First-principles data

An O atom (neighbours Ga at 1.83 Å (which has 4 O), Zn at 1.98 Å (5 O), Zn at 2.02 Å (4 O), In at 2.24 Å (6 O); 2.24 Å from the defect) at an O vacancy (charge +2; the missing O was bonded to 2 Ga and 2 Zn; nearest metals Ga at 2.1 Å, Zn at 2.2 Å, Zn at 2.3 Å, Ga at 2.4 Å and In at 3.4 Å) in a-InGaZnO₄ cooled at a rate of 3 × 10¹² K/s (1 eV line broadening, absolute energy scale set by the measured peak of ZnO) was studied in LAK with a full core hole on r2SCAN geometries (remark: such values missed their lab check; a learned potential made the glass), where its onset of the O K-edge absorption (where the cross-section reaches 0.25 Mb) equals 531.88 eV, its centroid of the O K-edge absorption (over 528 to 548 eV) equals 539.07 eV, its peak energy of the O K-edge absorption (1st of 4 peaks) equals 534.5 eV, its peak energy of the O K-edge absorption (2nd of 4 peaks) equals 536.2 eV, its peak energy of the O K-edge absorption (3rd of 4 peaks) equals 537.8 eV and its peak energy of the O K-edge absorption (4th of 4 peaks) equals 540.6 eV.